Computed values

DFT-HSE06 gives F on the O site in HgCd2O3 [R-3m, #166] (site 3b at 0 0 0.5) (remark: further charges may be stable) a trap level E_t − E_v (+1/0) of 1.30 eV and a donor ionization energy (+1/0) of 0.02 eV.

r2SCAN+rVV10 with HSE06 band edges predicts that Ho on the Cd site in Cu2CdSnTe4 [I-42m, #121] (in the growth that favours it most) has an E_form (E_F at midgap) of 1.50 eV.

DFT-r2SCAN gives a (010)-oriented LiLa2SbO6 surface [P21/c, #14] (terminated by O over O and La) an E_surf of 1.25 J m⁻².

r2SCAN+rVV10 gives a neutral Te vacancy in Sr4Te3S [P2/c, #13] (site 2f at 0.5 0.87 0.25, Te-rich) a defect formation energy of 4.55 eV.

r2SCAN+rVV10 gives a random alloy of In0.889Al0.111As [F-43m] an E_form of -0.38 eV atom⁻¹.

DFT-HSE06 predicts that a random solid solution of PbSe1−xPox (x = 0.514) [Fm-3m, #225] has a theoretical band gap bowing parameter of -0.32 eV.

r2SCAN with HSE06 band edges predicts that O on the Te site in marcasite-type OsTe2 (remark: further charges may be stable) has an E_ZPL (hole capture, initial charge -1) of 0.94 eV, a relaxation energy for hole capture in charge state -1 of 0.47 eV, a mean phonon energy ħω for hole capture at q = -1 of 11 meV, a lower limit of the Huang-Rhys parameter for hole capture at q = -1 of 44.5, a classical barrier for nonradiative hole capture in charge state -1 of 0.11 eV and an E_em (radiative h⁺ capture, initial charge -1) of 0.46 eV.

DFT-r2SCAN predicts that a (10-10)-oriented Ti6O surface [P-31c, #163] (terminated by Ti4O over 4 Ti) has an average surface stress (f_xx + f_yy)/2 (positive in tension) of 2.9 N/m.

r2SCAN with HSE06 band edges gives W on the Nb site in Ba2Nb2O7 [Cmc21, #36] (site 4a at 0 0.34 0.45) (remark: further charges may be stable) a number of unpaired electrons in the +1 charge state of 0.00 and a number of unpaired electrons in the 0 charge state of 1.

DFT-r2SCAN gives a (310)-oriented Ti8GaC4 surface [I4/m, #87] (terminated by Ti over Ti) an average surface stress (f_xx + f_yy)/2 (positive in tension) of 2.1 N/m.

r2SCAN+rVV10 gives a (100)-oriented Sb2TeSe5 surface [Cmcm, #63] (terminated by half a plane of Sb2TeSe5 over Sb2TeSe5) an average surface stress (f_xx + f_yy)/2 (positive in tension) of -0.1 N/m.

DFT-r2SCAN gives the (101) surface of Nb4CoSi [P4/mcc] (ending in 2 Nb over CoSi) a Δz of surface Nb (positive away from the slab center) of -0.19 Å.